r2SCAN+rVV10 predicts that HfCl4 adsorbed on a full inhibitor layer of acetic acid (bound by AcOH + OH* → C2H3O2* + H2O; 3.4 per nm²) on model native oxide of W: a-WO3, 4.1 OH nm⁻² (1.46 nm² cell) (remark: one patch of a glass that a learned potential made) has a d(Hf_ads–O_surf), shortest of 2.28 angstrom, a d_min(Hf_molecule–O_inhibitor) of 2.27 angstrom, a height of the precursor Hf atom above the topmost heavy atom of the undisturbed layer of -0.2 angstrom and a net Bader charge of the adsorbed molecule of -0.05 e. r2SCAN+rVV10 predicts that tetrakis(tert-butoxo)hafnium adsorbed on Cu2O(100) with bridging OH at an areal density of 5.6/nm², standing in for copper's native oxide (1.43 nm² cell) (remark: crowded by its periodic images; includes a rearrangement of the surface) has a d(Hf_ads–O_surf), shortest of 2.12 angstrom, a d(O_ads–Cu_surf), shortest of 1.88 angstrom, a d(O_ads–H_surf), shortest of 1.82 angstrom, a maximum adsorption-induced Hf–O bond stretching in the molecule of 14 % and a net Bader charge of the adsorbed molecule of 0.02 e.